DFT results

aqueous conversion of [In(NH3)3(H2O)3]³⁺ (octahedral, singlet) to [In(NH3)3(H2O)2]³⁺ (trigonal bipyramidal, singlet), balanced with H2O(l) by LC-ωPBE-D3(BJ)/SMD//B3LYP-D4 with no outer waters (remark: not checked against measurements) → ΔG° at 25 °C 15.4 kJ/mol
aqueous conversion of [Pb(H2O)6]²⁺ (distorted pentagonal pyramidal, singlet) to [Pb(H2O)3]²⁺ (trigonal pyramidal, singlet), balanced with H2O(l) by ωB97M-V/SMD//B3LYP-D4 with no outer waters (remark: not checked against measurements) → ΔG° at 25 °C -1.7 kJ/mol
the aqueous conversion of [Fe(C3H2O4)(H2O)4]⁺ (octahedral, sextet, ligand bound by 2 carboxyl O) to [Fe(C3H3O4)(OH)(H2O)4]⁺ (octahedral, sextet, ligand bound by 1 carboxyl O, protonated at carboxyl O), balanced by liquid water; ligand, in any protonation state: malonate by ωB97M-V/SMD//B3LYP-D4 with no outer waters (remark: not checked against measurements) → ΔG° at 25 °C 17.7 kJ/mol
aqueous conversion of [TiO(OH)4]²⁻ (square pyramidal, singlet) to [Ti(OH)6]²⁻ (octahedral, singlet), balanced with H2O(l) by ωB97M-V/SMD//B3LYP-D4 with 12 explicit outer waters and a learned potential's vibrations (remark: not checked against measurements; unsure by about 10 kJ/mol) → ΔG° at 25 °C 19.0 kJ/mol
aqueous conversion of [Zn(C3H3O4)(H2O)5]⁺ (octahedral, singlet, ligand bound by 1 carboxyl O, protonated at carboxyl O) to [Zn(C3H3O4)(H2O)3]⁺ (trigonal bipyramidal, singlet, ligand bound by 2 carboxyl O, protonated at carboxyl O), balanced by liquid water; ligand, in any protonation state: malonate by LC-ωPBE-D3(BJ)/SMD//B3LYP-D4 with no outer waters (remark: not checked against measurements) → ΔG° at 25 °C -3.3 kJ/mol
aqueous conversion of [TiO(C4H2O4)(H2O)3] (octahedral, singlet, ligand bound by 2 carboxyl O) to [TiO(C4H3O4)(OH)(H2O)3] (octahedral, singlet, ligand bound by 1 carboxyl O, protonated at carboxyl O), balanced by liquid water; ligand, in any protonation state: maleate by ωB97M-V/SMD//B3LYP-D4 with 12 explicit outer waters and a learned potential's vibrations (remark: not checked against measurements; unsure by about 10 kJ/mol) → ΔG° at 25 °C 7.0 kJ/mol
aqueous conversion of [Ru(C3H6NO2)(H2O)4]²⁺ (octahedral, doublet, ligand bound by 1 amine N and 1 carboxyl O) to [Ru(C3H7NO2)(OH)(H2O)3]²⁺ (octahedral, doublet, ligand bound by 1 amine N and 1 carboxyl O, protonated at carboxyl O), balanced by liquid water; ligand, in any protonation state: β-alaninate by ωB97M-V/SMD//B3LYP-D4 with 12 explicit outer waters and a learned potential's vibrations (remark: not checked against measurements; unsure by about 10 kJ/mol) → ΔG° at 25 °C 31.0 kJ/mol
the aqueous conversion of [Mg(HO2)(H2O)5]⁺ (octahedral, singlet, ligand bound by 1 O, protonated at O) to [Mg(HO2)(H2O)4]⁺ (trigonal bipyramidal, singlet, ligand bound by 1 O, protonated at O), balanced by liquid water; ligand, in any protonation state: peroxide by PBE0-D3(BJ)/SMD//B3LYP-D4 with no outer waters (remark: not checked against measurements) → ΔG° at 25 °C 5.4 kJ/mol
aqueous conversion of [Ga(HO2)3(H2O)2] (trigonal bipyramidal, singlet, ligand bound by 3 O, protonated at O ×3) to [Ga(HO2)3(H2O)3] (octahedral, singlet, ligand bound by 3 O, protonated at O ×3), balanced by liquid water; ligand, in any protonation state: peroxide by ωB97M-V/SMD//B3LYP-D4 with 12 explicit outer waters and a learned potential's vibrations (remark: not checked against measurements; unsure by about 10 kJ/mol) → ΔG° at 25 °C 7.0 kJ/mol
aqueous conversion of [Ce(H2O)8]³⁺ (square antiprismatic, doublet) to [Ce(H2O)7]³⁺ (capped octahedral, doublet), balanced with H2O(l) by r2SCAN-D4/SMD//B3LYP-D4 with no outer waters (remark: not checked against measurements; Ce's f orbital was held fixed, which can move it by several kJ/mol) → ΔG° at 25 °C 14.4 kJ/mol
aqueous conversion of [Co(C2H4O7P2)(H2O)4]²⁻ (octahedral, quartet, ligand bound by 2 phosphoryl O, protonated at alcohol O) to [Co(C2H5O7P2)(OH)(H2O)]²⁻ (tetrahedral, quartet, ligand bound by 2 phosphoryl O, protonated at alcohol O and phosphoryl O), balanced by liquid water; ligand, in any protonation state: 1-hydroxyethane-1,1-diphosphonate by LC-ωPBE-D3(BJ)/SMD//B3LYP-D4 with no outer waters (remark: not checked against measurements) → ΔG° at 25 °C -3.9 kJ/mol
the aqueous conversion of [VO(C2H5NO2)(OH)2(H2O)2]⁺ (distorted octahedral, singlet, ligand bound by 1 carboxyl O, protonated at amine N) to [VO2(C2H5NO2)(H2O)2]⁺ (trigonal bipyramidal, singlet, ligand bound by 1 carboxyl O, protonated at amine N), balanced by liquid water; ligand, in any protonation state: glycinate by r2SCAN-D4/SMD//B3LYP-D4 with no outer waters (remark: not checked against measurements) → ΔG° at 25 °C 0.0 kJ/mol
aqueous conversion of [Ru(C6H6O7)(H2O)4]⁺ (octahedral, doublet, ligand bound by 1 alcohol O and 1 carboxyl O, protonated at carboxyl O ×2) to [Ru(C6H6O7)(H2O)3]⁺ (octahedral, doublet, ligand bound by 1 alcohol O and 2 carboxyl O, protonated at carboxyl O ×2), balanced by liquid water; ligand, in any protonation state: citrate by PBE0-D3(BJ)/SMD//B3LYP-D4 with no outer waters (remark: not checked against measurements) → ΔG° at 25 °C -11.5 kJ/mol
the aqueous conversion of [Ti(C6H4O2)(OH)2(H2O)2] (distorted octahedral, singlet, ligand bound by 2 phenolic O) to [Ti(C6H4O2)(OH)2(H2O)] (trigonal bipyramidal, singlet, ligand bound by 2 phenolic O), balanced by liquid water; ligand, in any protonation state: catecholate by LC-ωPBE-D3(BJ)/SMD//B3LYP-D4 with no outer waters (remark: not checked against measurements) → ΔG° at 25 °C -1.0 kJ/mol
aqueous conversion of [Co(C4H4O6)(H2O)4]⁺ (octahedral, singlet, ligand bound by 1 alcohol O and 1 carboxyl O, protonated at alcohol O and carboxyl O) to [Co(C4H5O6)(OH)(H2O)3]⁺ (octahedral, quintet, ligand bound by 1 alcohol OH and 1 carboxyl O, protonated at alcohol O, carboxyl O and coordinated alcohol O), balanced by liquid water; ligand, in any protonation state: L-tartrate by r2SCAN-D4/SMD//B3LYP-D4 with no outer waters (remark: not checked against measurements) → ΔG° at 25 °C 45.4 kJ/mol
aqueous conversion of [Cu(C2H8N2)(H2O)]⁺ (distorted trigonal planar, singlet, ligand bound by 2 amine N) to [Cu(C2H8N2)(H2O)2]⁺ (T-shaped, singlet, ligand bound by 1 amine N), balanced by liquid water; ligand, in any protonation state: ethylenediamine by ωB97M-V/SMD//B3LYP-D4 with no outer waters (remark: not checked against measurements) → ΔG° at 25 °C 28.4 kJ/mol
the aqueous conversion of [PbCl(H2O)3]⁺ (seesaw, singlet) to [PbCl(H2O)4]⁺ (square pyramidal, singlet), balanced by liquid water by ωB97M-V/SMD//B3LYP-D4 with 12 explicit outer waters and a learned potential's vibrations (remark: not checked against measurements; unsure by about 10 kJ/mol) → ΔG° at 25 °C 8.0 kJ/mol
aqueous conversion of [Mg(C2H3O2)(H2O)5]⁺ (octahedral, singlet, ligand bound by 1 carboxyl O) to [Mg(C2H3O2)(H2O)4]⁺ (octahedral, singlet, ligand bound by 2 carboxyl O), balanced by liquid water; ligand, in any protonation state: acetate by LC-ωPBE-D3(BJ)/SMD//B3LYP-D4 with no outer waters (remark: not checked against measurements) → ΔG° at 25 °C 2.9 kJ/mol
aqueous conversion of [Cu(C10H12N2O8)]²⁻ (distorted octahedral, doublet, ligand bound by 2 amine N and 4 carboxyl O) to [Cu(C10H12N2O8)(H2O)]²⁻ (octahedral, doublet, ligand bound by 2 amine N and 3 carboxyl O), balanced by liquid water; ligand, in any protonation state: ethylenediaminetetraacetate by LC-ωPBE-D3(BJ)/SMD//B3LYP-D4 with no outer waters (remark: not checked against measurements) → ΔG° at 25 °C 14.7 kJ/mol
aqueous conversion of [Mn(C6H5N3)(H2O)5]²⁺ (octahedral, sextet, ligand bound by 1 ring N, protonated at ring N) to [Mn(C6H5N3)(H2O)4]²⁺ (trigonal bipyramidal, sextet, ligand bound by 1 ring N, protonated at ring N), balanced by liquid water; ligand, in any protonation state: benzotriazole by LC-ωPBE-D3(BJ)/SMD//B3LYP-D4 with no outer waters (remark: not checked against measurements) → ΔG° at 25 °C 13.0 kJ/mol
the aqueous conversion of [Sb(C5H7O2)(OH)2] (seesaw, singlet, ligand bound by 2 carbonyl O) to [Sb(C5H8O2)(OH)3] (seesaw, singlet, ligand bound by 1 carbonyl O, protonated at carbonyl O), balanced by liquid water; ligand, in any protonation state: acetylacetonate by ωB97M-V/SMD//B3LYP-D4 with no outer waters (remark: not checked against measurements) → ΔG° at 25 °C 15.0 kJ/mol
aqueous conversion of [RuF4(H2O)2]⁻ (octahedral, doublet) to [RuF4]⁻ (square planar, quartet), balanced with H2O(l) by LC-ωPBE-D3(BJ)/SMD//B3LYP-D4 with no outer waters (remark: not checked against measurements) → ΔG° at 25 °C 12.9 kJ/mol
aqueous conversion of [Ce(HO2)2(OH)(H2O)3] (capped trigonal prismatic, doublet, ligand bound by 2 O and 1 OH, protonated at O and coordinated O) to [Ce(HO2)2(OH)(H2O)4] (square antiprismatic, doublet, ligand bound by 2 O and 1 OH, protonated at O and coordinated O), balanced by liquid water; ligand, in any protonation state: peroxide by ωB97M-V/SMD//B3LYP-D4 with 12 explicit outer waters and a learned potential's vibrations (remark: not checked against measurements; unsure by about 10 kJ/mol) → ΔG° at 25 °C 11.0 kJ/mol
aqueous conversion of [VO(C6H5O2)(OH)2] (tetrahedral, singlet, ligand bound by 1 phenolic O, protonated at phenolic O) to [VO(C6H5O2)(OH)2(H2O)] (trigonal bipyramidal, singlet, ligand bound by 1 phenolic O, protonated at phenolic O), balanced by liquid water; ligand, in any protonation state: catecholate by LC-ωPBE-D3(BJ)/SMD//B3LYP-D4 with no outer waters (remark: not checked against measurements) → ΔG° at 25 °C 11.4 kJ/mol